First-principles data

aluminum antimonide, oxygen-for-antimony substitution (OSb), q = -1, with off-site relaxation of the oxygen atom / DFT (PBEsol) / O–Al distance for the 2 nearest Al atoms among the neighbors of O and of its initial site 1.87 Å / O–Al bond-stretching force constant k (2 closest Al among the neighbours of O and of its original site) 6.3 eV/Å² / 3rd shortest O–Al distance, counting neighbors of O and of its unrelaxed position 1.96 Å / k_stretch(O–Al) for the 3rd closest Al to O among those adjacent to it or to its initial site 2.8 eV/Å² / 4th shortest O···Al contact distance among Al atoms adjacent to O or to its initial position 3.28 Å / O–Al bond-stretching force constant (4th closest Al atom among the neighbours of O and of its original site) 0.3 eV/Å²